First-principles data

Ni3Co3Fe2 [Pmmm, no. 47] by PBEsol => density of states within about 0.4 eV of the Fermi level 0.888 states/eV per atom, spin polarisation near the Fermi level -41.87 %, largest spin moment on one atom 2.652 μB
Bi7Sb [C2/m, no. 12], close pair by LDA (remark: doubtful) => density of states within about 0.4 eV of the Fermi level 0.179 states/eV per atom